At the PBEsol on r²SCAN+rVV10 geometries level, a free-standing (111) film of 5 cation layers cut from polar orthorhombic (Pca21) ZrO2 (polar axis c, with 3 NH3 taken up on each face per 46 Å² cell) (remark: not checked against measurements; includes the effect of the field from its faces' net charge) shows a surface excess energy per unit area relative to the parent crystal and gaseous NH3 at 0 K, averaged over both sides of 0.320 J m-2, an energy above the monoclinic bulk (space group P21/c), with NH3 referenced to the free molecule at 0 K of 143.7 meV per cation and a mean NH3 uptake energy per molecule, relative to the adsorbate-free film (negative if downhill) of -0.925 eV.